Calculated properties

| Formula | Symmetry | System | Method | Remark | Result |
|---|---|---|---|---|---|
| amorphous InGa₃Zn₂O₈ with an amorphous Al₂O₃ overlayer | - | O atom (bonded to 3 Al at 1.79 to 1.97 Å; 3.6 Å from the defect's centre; 2.5 Å into the amorphous Al2O3 from the interface) at an O vacancy with added 2 H (charge +2; 0.1 Å into the amorphous Al2O3 from the interface) in a stack | PBEsol ΔSCF on HSE06 geometries | atoms' shifts narrowly missed their lab check; one small model of the interface; includes a wider rearrangement of the stack | O 1s chemical shift from the average binding energy in the bulk-like region of the amorphous Al₂O₃ in the absence of the defect 0.40 eV; initial-state contribution to the O 1s core-level shift relative to the mean line position inside defect-free amorphous Al₂O₃ 0.64 eV; core-hole screening part of the oxygen 1s XPS peak shift from the mean position inside the defect-free amorphous Al₂O₃ layer -0.24 eV |
| amorphous In₃GaZn₂O₈ with an amorphous Al₂O₃ overlayer | - | O atom (bonded to 2 Ga at 1.89 Å and 1 In at 2.15 Å; 4.5 Å from the defect's centre; 1.1 Å into the amorphous In3GaZn2O8 from the interface) at an O vacancy (charge +2; 1.1 Å into the amorphous In3GaZn2O8 from the interface) in a stack | r²SCAN ΔSCF on HSE06 geometries | atoms' shifts narrowly missed their lab check; one small model of the interface; includes a wider rearrangement of the stack; not converged with the cell's size | O 1s chemical shift from the average binding energy in the bulk-like region of the amorphous In₃GaZn₂O₈ in the absence of the defect 1.01 eV |
| monoclinic HfO₂ | P2₁/c | defect pair of titanium replacing hafnium and zirconium replacing hafnium (TiHf–ZrHf), charge 0, atom: O with 1 Ti at 1.92 Å, 1 Zr at 2.09 Å and 1 Hf at 2.16 Å, 1.9 Å from the defect | r²SCAN ΔSCF | such values missed their lab check | O 1s BE shift referenced to the same crystallographic site in the pristine host -0.05 eV; O 1s core-level shift with respect to the site-averaged pristine bulk value -0.29 eV; O 1s initial-state CLS vs. the equivalent site in defect-free bulk 0.29 eV; final-state term of the O 1s CLS (referenced to the equivalent site in the defect-free bulk) -0.34 eV |
| amorphous SiO2 on amorphous InGaZnO4 | - | O atom (bonded to 2 Ga at 1.82 to 1.88 Å and 1 Zn at 1.94 Å; 2.8 Å from the defect's centre; 5.6 Å into the amorphous InGaZnO4 from the interface) at an O vacancy with added F (charge +1; 6.4 Å into the amorphous InGaZnO4 from the interface) in a stack | PBEsol ΔSCF on HSE06 geometries | atoms' shifts narrowly missed their lab check; one small model of the interface | O 1s chemical shift from the average binding energy in the bulk-like region of the amorphous InGaZnO₄ in the absence of the defect 0.91 eV; initial-state contribution to the O 1s core-level shift relative to the mean line position inside defect-free amorphous InGaZnO₄ 0.64 eV; core-hole screening part of the oxygen 1s XPS peak shift from the mean position inside the defect-free amorphous InGaZnO₄ layer 0.27 eV |
| α-cristobalite SiO₂(101) surface with 4.9 single silanol groups per nm² | - | O atom (in CHCuO2; bonded to C and Cu; one of 2 alike) of the adsorbed product of the step O-Cu(hfac)* + HCOOH → O-Cu(O2CH)* + Hhfac (earlier: Cu(hfac)2 binds at O-H and loses hfac as Hhfac), at a coverage of 0.61/nm² | HSE06 ΔSCF on r²SCAN+rVV10 geometries | not checked against measurements; the product may have lower forms | O 1s binding energy shift relative to O bonded to C in gas-phase HCOOH -1.01 eV |
| a-InZnO (In:Zn = 1:2) | - | O atom (of a hydroxyl; neighbours Zn at 1.92 Å (which has 4 O), Zn at 2.04 Å (4 O), In at 2.35 Å (6 O); H at 1.000 Å; 1.0 Å from the defect) at interstitial H (charge -1; as a hydroxyl; nearest metals Zn at 2.3 Å, Zn at 2.4 Å, In at 2.8 Å, Zn at 3.0 Å and In at 3.0 Å) | LAK ΔSCF on r²SCAN geometries | a learned potential made the glass; it may ionize in a larger cell; metals trap two of the electrons, and in HSE06 such forms are almost never as stable as charge +1; without the cell's charged background, about 0.2 eV higher per unit of positive charge | oxygen 1s core-level binding energy minus its mean value in the film without defects 1.46 eV |
| a-InGaO (In:Ga = 2:1) | - | O atom (neighbours Ga at 2.03 Å (which has 5 O), In at 2.08 Å (4 O), In at 2.14 Å (6 O); 2.39 Å from the defect) at an O vacancy (charge +2; the missing O was bonded to 4 In; nearest metals In at 2.2 Å, In at 2.4 Å, In at 2.6 Å, In at 2.7 Å and In at 3.5 Å) | LAK ΔSCF on r²SCAN geometries | not checked against measurements; a learned potential made the glass; without the cell's charged background, about 0.2 eV higher per unit of positive charge | oxygen 1s core-level binding energy minus its mean value in the film without defects -0.14 eV |
| AlN | - | defect pair of hafnium replacing aluminum and oxygen replacing nitrogen (HfAl–ON), charge -2, atom: O with 3 Al at 1.78 to 1.99 Å, 1 Hf at 2.09 Å and 1 N at 2.31 Å, part of the defect | PBEsol ΔSCF on r²SCAN geometries | such values missed their lab check | O 1s core-level shift with respect to O_N in the +1 charge state -4.01 eV |